Measurements on unstrained InN (zincblende, F-43m) find a band gap of 0.61 eV (direct). According to vdW-DF3-opt1, InN (indium nitride) [F-43m, #216] (+2.4% biaxial strain in the (001) plane, other dimensions held) has a computed band gap of 0.00 eV.
In the lab, KIO3 (P1) shows an optical gap of 4.02 eV (single crystal, 298 K, optical absorption edge). According to r2SCAN, KIO₃ (potassium iodate) [Pmn2₁, #31] has a computed band gap of 2.80 eV.